Computed values

compound  symmetry  system  functional  remark  formation energy [eV per atom]
AlCrTiC  P-3m1  P3m1 order with 17% unlike pairs  DFT-r2SCAN  doubtful: it includes the strain energy of another functional's geometry  -0.4